Calculated properties

Crystal, Symmetry, System, Method, Result
BiSbTe3, P21/m, holes, HSE06+SOC, maximum power factor per unit relaxation time (PF/τ) at 300 K 23 ×10¹⁰ W/(m K² s); maximum power factor per unit relaxation time (PF/τ) at 600 K 37 ×10¹⁰ W/(m K² s); maximum power factor per unit relaxation time (PF/τ) at 900 K 44 ×10¹⁰ W/(m K² s)
indium aluminum fluoride In2AlF9, "P321, trigonal", n-type carriers, r2SCAN+SOC, 300 K Seebeck coefficient when doped to 1e+18 carriers per cubic centimeter -411 μV K⁻¹; 300 K Seebeck coefficient when doped to 1e+19 carriers per cubic centimeter -219 μV K⁻¹; 300 K Seebeck coefficient when doped to 1e+20 carriers per cubic centimeter -72 μV K⁻¹